the reaction HCOOH* → HCOO* + H* on Ir(111) precovered with 11.6 F per nm², 1.03 nm² cell by RPBE//rev-vdW-DF2 (remark: not checked against measurements) -> reaction energy (each species adsorbed separately) 0.25 eV
CH2CHCO* → CHCHCO* + H* on Rh(111) by RPBE//rev-vdW-DF2 (remark: not checked against measurements) -> reaction energy (each species adsorbed separately) 0.11 eV
clean (110) facet of Mo, reaction Hf(NMe2)4 → C8H23HfN4* + H* (by C-H scission; Hf(NMe2)4 = tetrakis(dimethylamido)hafnium) at a full inhibitor layer of butanethiol (bound by BuSH → C4H9S* + ½ H2; 5.9 per nm²), less one molecule per cell,, supercell area of 1.54 nm² by r2SCAN+rVV10 (remark: not checked against measurements; a product has no bond to the surface, and might desorb) -> reaction energy (from the separated reactants to the adsorbed products) 0.23 eV
RuH2* + H* -> RuH* + H2* step on the Al-terminated RuAl(100) slab by rev-vdW-DF2 (remark: this method puts whole depositions too far uphill) -> reaction energy (each species adsorbed separately) 1.15 eV
β-Si3N4(0001) with 6.0 OH and 6.0 NH per nm², reaction O-H* + HfCp2Cl2 → O-Hf(C5H5)2Cl* + HCl (HfCp2Cl2 = dichlorobis(cyclopentadienyl)hafnium), 1.50 nm² cell by r2SCAN+rVV10 (remark: not checked against measurements; the slab has a lower form) -> reaction energy (from the separated reactants to the adsorbed products) -0.25 eV, reaction energy (from the separated reactants to the separated products) 0.11 eV, reaction energy (from the separated reactants to the separated products, with the surface annealed) -0.30 eV, desorption energy of the gaseous product 0.36 eV
surface step WBr5* + Si* ⟶ WBr4* + SiBr* on tetragonal WSi2(112) terminated by Si by RPBE//rev-vdW-DF2 (remark: this method puts whole depositions too far uphill; the surface itself rearranges) -> reaction energy (each species adsorbed separately) -0.06 eV
the reaction CHCC* → CH* + C2* on Al/Rh-terminated RhAl(110) by r2SCAN+rVV10//rev-vdW-DF2 (remark: not checked against measurements) -> reaction energy (each species adsorbed separately) 0.10 eV
a-SiO2 (4.1 OH/nm²), reaction O-[C5H13O2Si]* + Hf(OtBu)4 → O-Hf(OtBu)3* + [C5H13O2Si]OtBu (Hf(OtBu)4 = tetrakis(tert-butoxo)hafnium) at a full inhibitor layer of trimethoxy(propyl)silane (bound by Si(nPr)(OMe)3 + H* → SiC5H13O2* + CH4O; 2.8 per nm²), less one molecule per cell,, supercell area of 1.45 nm² by HSE06-D3(BJ)//r2SCAN+rVV10 (remark: not checked against measurements; one patch of a glass that a learned potential made; the slab has a lower form) -> reaction energy (from the separated reactants to the adsorbed products) 0.63 eV
CH3C(CH2)(O)C(CH)CH2* → CH3C(CH)(O)C(CH)CH2* + H* on Ru(10-11) by RPBE//rev-vdW-DF2 (remark: not checked against measurements) -> reaction energy (each species adsorbed separately) 0.14 eV
NiSi(010) surface step SiCl2F(ad) → SiCl2(ad) + F(ad) (Ni/Si-terminated, cell edges b < a < c) by optB88-vdW//rev-vdW-DF2 (remark: not checked against measurements) -> reaction energy (each species adsorbed separately) -0.55 eV
otherwise H-passivated Si(110) surface, reaction SiH2Cl* → SiH* + HCl(g) (elimination from an adsorbed fragment; the group's Cl leaves with one of its own H atoms) at two bonded surface atoms (Si-SiH2Cl and Si-H), surface supercell of 1.25 nm² by ωB97M-V//r2SCAN+rVV10 (remark: not checked against measurements) -> reaction energy (to the separated products) 3.06 eV, reaction energy (to the adsorbed products, before desorption) 2.96 eV, desorption energy of the gaseous product 0.10 eV
Cl loss from SiClI2* to give SiI2* and Cl* on the Si-terminated (10-11) facet of hexagonal-phase MoSi2 by RPBE//rev-vdW-DF2 (remark: not checked against measurements; the surface itself rearranges) -> reaction energy (each species adsorbed separately) -0.62 eV